Crystal & Space group & Case & Functional & Remark & Result \\
\hline
monoclinic Ti3NbGe5Si3 & #3 & - & LDA & - & near-Fermi-level density of states (DOS, window half-width ≈ 0.4 eV) 0.326 states/eV per atom \\
tetragonal ScTi2InC & #123 & neutral carbon interstitial (C_{i}), 30 atoms per supercell & LDA & - & near-Fermi-level density of states (DOS, window half-width ≈ 0.4 eV) 0.611 states/eV per atom \\
L21 TaCo2Al & - & cadmium-for-aluminum substitution (Cd_{Al}), 1 out of 8 & SCAN+rVV10 & - & near-Fermi-level density of states (DOS, window half-width ≈ 0.4 eV) 0.249 states/eV per atom; net spin magnetic moment per cell 15 μ_B; maximum local spin moment 1.122 μ_B \\
tetragonal Mg12In3Bi & #123 & neutral bismuth-on-magnesium antisite defect (Bi_{Mg}) (site 5 of 5), 32 atoms per supercell & r2SCAN & doubtful & near-Fermi-level density of states (DOS, window half-width ≈ 0.4 eV) 0.353 states/eV per atom \\